r2SCAN+rVV10 run on gray As [R-3m] finished: ΔHf = 0.00 eV/atom; vs measured: As (yellow): formation enthalpy 14.6 kJ/mol, or 0.151 eV/atom (relative to gray arsenic)
r2SCAN+U+rVV10 run on PbTiO2 [P21/c], no spin finished: ΔHf = -2.42 eV/atom
PBEsol run on Sc5Ni2Sb [I4/mcm] finished: ΔHf = -0.57 eV/atom
r2SCAN+rVV10 run on CuTiSbS4 [Pnma] finished: ΔHf = -0.80 eV/atom